Calculations on Mo(110) with adsorbed AlF₃ with r²SCAN+rVV10//rev-vdW-DF2 (remark: the same calculation in rev-vdW-DF2 missed its lab check on binding energies) yield a ΔG of adsorption at 200 °C and a pressure of 10 Pa, harmonic adsorbate model of -1.06 eV, a ΔG of adsorption at 300 °C and a pressure of 10 Pa, harmonic adsorbate model of -0.81 eV and a ΔG of adsorption at 400 °C and a pressure of 10 Pa, harmonic adsorbate model of -0.57 eV.
Calculations on HCHO* on tetragonal MoSi₂(110) (Mo/Si termination) with r²SCAN+rVV10//rev-vdW-DF2 (remark: the same calculation in rev-vdW-DF2 missed its lab check on binding energies) yield a ΔG of adsorption at 200 °C and a pressure of 10 Pa, harmonic adsorbate model of -0.85 eV, a ΔG of adsorption at 300 °C and a pressure of 10 Pa, harmonic adsorbate model of -0.58 eV and a ΔG of adsorption at 400 °C and a pressure of 10 Pa, harmonic adsorbate model of -0.31 eV.
With rev-vdW-DF2, we obtain for W(110) with adsorbed AlF (remark: this method missed its lab check on binding energies) a ΔG of adsorption at 200 °C and a pressure of 10 Pa, harmonic adsorbate model of -1.49 eV, a ΔG of adsorption at 300 °C and a pressure of 10 Pa, harmonic adsorbate model of -1.27 eV and a ΔG of adsorption at 400 °C and a pressure of 10 Pa, harmonic adsorbate model of -1.04 eV.
Calculations on CH₃OH adsorbed on Al₃Sc(111) exposing both Al and Sc atoms with optB88-vdW//rev-vdW-DF2 (remark: the same calculation in rev-vdW-DF2 missed its lab check on binding energies) yield a ΔG of adsorption at 200 °C and a pressure of 10 Pa, harmonic adsorbate model of 0.21 eV, a ΔG of adsorption at 300 °C and a pressure of 10 Pa, harmonic adsorbate model of 0.44 eV and a ΔG of adsorption at 400 °C and a pressure of 10 Pa, harmonic adsorbate model of 0.66 eV.